Calculated properties

| Crystal | Space group | System | Method | Work function [eV] |
|---|---|---|---|---|
| MnIr4Ga3 | Pmmm | (112) surface | r2SCAN | 5.03 |
| Bi<sub>6</sub>SbO<sub>12</sub> | #148 | (0001) face | PBEsol | 5.61 |
| hexagonal rhodium monoboride | - | (10-13) face | r2SCAN | 4.75 |
| Hf<sub>2</sub>CuGe<sub>4</sub> | #63 | (1 5 0) face | r2SCAN | 4.58 |
| Pt<sub>2</sub>Tl<sub>3</sub> | #167 | (10-11) face | r2SCAN | 4.17 |
| filled beta-Mn-type Mo<sub>3</sub>Pt<sub>2</sub>N | - | (2 1 0) face | r2SCAN | 4.42 |
| SrTaSe<sub>3</sub> | #194 | (10-10) face | r2SCAN+rVV10 | 3.60 |
| ThRu3Si2 | P6/mmm | (20-21) surface | PBEsol | 4.35 |